| Crystal | Space group | Theory | Result |
|---|---|---|---|
| TiVFe2 | Fm-3m | r2SCAN meta-GGA | first-neighbor distance r(Ti–Fe) 2.57 Å; first-neighbor distance r(V–Fe) 2.57 Å |
| Mn6CoIr | No. 38 | r2SCAN meta-GGA | NN Mn–Mn separation 2.53 Å; first-neighbor distance r(Mn–Co) 2.57 Å; first-neighbor distance r(Mn–Ir) 2.59 Å |